DFT results

r²SCAN run on Th2Ag (I4/mcm), using the Th2In cell parameters finished: wavenumber of the lowest-lying optical phonon at the Brillouin zone centre (negative if imaginary) = 39.14 cm^-1